Simulation summary

- the reaction H2* → 2 H* on Mo(110) precovered with 2.7 CH2CHCH2 per nm², 1.12 nm² cell: rev-vdW-DF2 (remark: not checked against measurements) reaction energy (each species adsorbed separately) -1.01 eV
- OH-terminated amorphous SiO₂ (4.1 OH nm⁻²), reaction Ru(cymene)(chd) → Ru(cymene)* + chd (with further changes of bonds; Ru(cymene)(chd) = (1,3-cyclohexadiene)(p-cymene)ruthenium), lateral cell area: 1.45 nm²: rev-vdW-DF2//r2SCAN+rVV10 (remark: not checked against measurements; one patch of a glass that a learned potential made; the slab has a lower form) reaction energy (from the separated reactants to the separated products, with the surface annealed) 0.91 eV